Calculated properties

Task: estimate the rev-vdW-DF2//r2SCAN+rVV10 result for the ligand transfer F* + Ga(CH3)3 → CH3* + GaF(CH3)2, which hands CH3 to a top Hf atom (originally bonded to 6 F) on HfF4 in amorphous form (1.39 nm^2 surface supercell) (remark: not checked against measurements; one site of one small amorphous model).
Answer: lowest bound-state energy found, referenced to the separated reactants -0.76 eV and reaction energy from the most strongly bound state found to the separated products 1.65 eV